Computed values

Task: estimate the PBEsol result for Mg4SeTe3 (space group P-4m2) ((100) plane strained biaxially by +0.75%).
Answer: energy relative to the unstrained cell 0.627 meV/atom and mean in-plane stress, positive in tension 0.443 GPa

Q: What does GFN1-xTB (tight binding) give for a 2D sheet of ZrWS4 (uniaxial strain ε_yy = -0.5%, y in-plane and ⊥ shortest lattice vector)?
A: The energy relative to the unstrained cell is 0.258 meV/atom and the uniaxial stress, positive in tension is -0.292 N/m.